Simulation summary

Q: What does GGA-PBEsol give for the band of the Sn-H stretch of SnH3 bonded to Ge (one mode per cell) at the reacting site after the step SnH4(g) → SnH3* + H* (at neighbouring atoms of two dimers in one row (bare Ge and bare Ge)) on Si(001)-2×1 surface without adsorbates (lateral cell size 2.4 nm²) (remark: the product may have lower forms)?
A: The avg. bond length (stretching bonds) is 1.713 angstrom.

Task: estimate the GGA-PBEsol result for the band of the Si-O stretch of OH bonded to Si (mixed with the motion of the slab's own bonds; bend of OH bonded to Si; the higher in wavenumber of 2 such; 2 modes per cell) at the reacting site after the step O-H* + SiMe3(NEt2) → O-SiMe2(NEt2)* + CH4 on OH-terminated α-cristobalite SiO2(101) with 4.9 single Si-OH groups per nm² (lateral cell size 1.6 nm²) (remark: the product may have lower forms).
Answer: avg. bond length (stretching bonds) 1.627 angstrom

Task: estimate the r2SCAN+rVV10 result for the band of the antisymmetric C-H stretch of CH3 bonded to Si (6 modes per cell) at the reacting site after the step N-H* + SiMe3(NMe2) → N-SiMe3* + HNMe2 on a-Si3N4 surface model with NH2 and NH terminations (areal densities of 4.3 and 4.3 nm⁻², respectively) (lateral cell size 1.2 nm²) (remark: one small patch, and a learned potential made the glass; the product may have lower forms).
Answer: avg. bond length (stretching bonds) 1.095 angstrom and longitudinal interatomic force constant (Cartesian IFC) of the bond 29.9 eV/Å²

Q: What does r2SCAN+rVV10 give for the band of the C-O stretch of CO bonded to Ni (one mode per cell) at the reacting site after the step Ni(CO)4 → Ni(CO)3* + CO* on clean Ru(0001) surface (lateral cell size 1.0 nm²) (remark: the product may have lower forms)?
A: The avg. bond length (stretching bonds) is 1.142 angstrom and the longitudinal interatomic force constant (Cartesian IFC) of the bond is 106.1 eV/Å².

Task: estimate the rev-vdW-DF2 result for the band of the symmetric Si-C stretch of CH3 bonded to Si (one mode per cell) at the reacting site after the step O-H* + SiMe3(NMe2) → O-SiMe3* + HNMe2 on OH-terminated amorphous InGaZnO4 (6.9 OH nm⁻²) (lateral cell size 1.2 nm²) (remark: one small patch, and a learned potential made the glass; the product may have lower forms).
Answer: avg. bond length (stretching bonds) 1.881 angstrom

Task: estimate the rev-vdW-DF2 result for the band of the antisymmetric Ru-C stretch of CH bonded to two C and Ru (mixed with the skeletal bend at CH bonded to two C and Ru; 2 modes per cell) at the reacting site after the step RuCp2 → Ru(C5H5)* + C5H5* on clean Rh(111) surface (lateral cell size 1.0 nm²) (remark: the product may have lower forms).
Answer: avg. bond length (stretching bonds) 2.243 angstrom

Q: What does r2SCAN+rVV10 give for the band of the symmetric C-H stretch of CH2 bonded to C and three Mo (one mode per cell) at the reacting site after the step ZnEt2 → ZnEt* + Et* on clean Mo(110) surface (lateral cell size 1.1 nm²) (remark: the product may have lower forms)?
A: The avg. bond length (stretching bonds) is 1.127 angstrom and the longitudinal interatomic force constant (Cartesian IFC) of the bond is 22.1 eV/Å².

Task: estimate the GGA-PBEsol result for the band of the symmetric Mo-F stretch of F bonded to Mo (mixed with the Al-O stretch of OH bonded to two Al; bend of OH bonded to two Al; one mode per cell) at the reacting site before the step O-H* + O-MoF5* → (O)2MoF4* + HF (earlier: MoF6 binds at O-H and loses F as HF) on hydroxylated α-Al2O3(0001) (15.3 bridging OH/nm²) (lateral cell size 1.4 nm²).
Answer: avg. bond length (stretching bonds) 1.859 angstrom